* GaAlN2 (I-42d): r2SCAN meta-GGA mean on site force constant (Ga) 303 N/m, mean on site force constant (Al) 354 N/m, mean on site force constant (N) 329 N/m
* 4H-lead(II) iodide: r2SCAN+rVV10 mean on site force constant (Pb) 53 N/m, mean on site force constant (I) 40 N/m